Simulation summary

DFT-r2SCAN gives RbLiRuF6 (P312, #149) an average on-site plus induced spin moment μ_s per Ru of 2 μB.
DFT-r2SCAN predicts that CsReCl6 (R-3, #148) has an average on-site plus induced spin moment μ_s per Re of 1.98 μB.
r2SCAN+U predicts that FeMoO4 (C2, #5) has an average on-site plus induced spin moment μ_s per Fe of 4 μB.
r2SCAN+U+rVV10 predicts that TlAgFe2I8 (C2/m, #12) has an average on-site plus induced spin moment μ_s per Fe of 5 μB.
DFT-r2SCAN predicts that Nd2MgIrO6 (P21/c, #14) has an average on-site plus induced spin moment μ_s per Ir of 1 μB.
r2SCAN+rVV10 predicts that C6H8MnO4 (C2/c, #15) has an average on-site plus induced spin moment μ_s per Mn of 5 μB.
DFT-r2SCAN gives KCoZrS3 (P21/m, #11) (remark: With all its spins parallel, the crystal lies 32 meV per spin above this order in r2SCAN, which is far less than in the model. So its spins don't follow the model, and none of these values can be relied on) an average on-site plus induced spin moment μ_s per Co of 1.79 μB.
DFT-r2SCAN predicts that NiAuO2 (R-3m, #166) has an average on-site plus induced spin moment μ_s per Ni of 1.03 μB.